formula; space group; functional; remark; conduction-band effective mass [m_0]
AlBNAs; R3m, #160; GGA-PBEsol; doubtful: the gap is so narrow that the bands may be inverted; 0.34